intermetallic MnRuCo3Ni3 (space group No. 38) by PET-OMat-S (machine-learned potential) → Hill-averaged shear modulus GH 86.40 GPa, E_Hill 219.7 GPa, isotropic Poisson ratio (VRH) 0.272, longitudinal acoustic velocity (polycrystalline average) 5.469 km s⁻¹, transverse acoustic velocity vT in polycrystalline form 3.063 km s⁻¹, Debye temperature (elastic) 450.1 K
ordered Cd0.25Zn0.75Se0.75Te0.25 (space group No. 160) by MACE-MPA-0 (machine-learned potential) → Hill-averaged shear modulus GH 19.93 GPa, E_Hill 52.57 GPa, elastic stiffness c11 79.54 GPa, elastic stiffness c12 34.08 GPa, elastic stiffness c13 29.36 GPa, elastic stiffness c33 90.88 GPa